Computed values

Within rev-vdW-DF2, VTa₂B₆ in R-3m is found to have a density of states within about 0.4 eV of the Fermi energy of 0.395 states/eV per atom.